First-principles data

Q: What does r2SCAN+rVV10 give for the (010) surface of Y2Ni2Ga (Immm) (13.2 Å film)?
A: The work function is 3.84 eV.

Q: What does GGA-PBEsol give for Zn2CuY3 (101) (P4/mmm, #123) (6.6 Å film)?
A: The work function is 3.67 eV.

Task: estimate the HSE result for NbLaSi3 (11-20) (P63/mmc, #194) (12.4 Å film) (remark: doubtful: it includes the strain energy of another functional's geometry).
Answer: surface energy 1.74 J/m²

Q: What does HSE give for Ge substituting for Bi (next to 1 Sb and 5 Se) in Bi3SbSe3 (P21/m) (1 in 12) (remark: doubtful: it includes the strain energy of another functional's geometry)?
A: The substitution energy is 0.85 eV.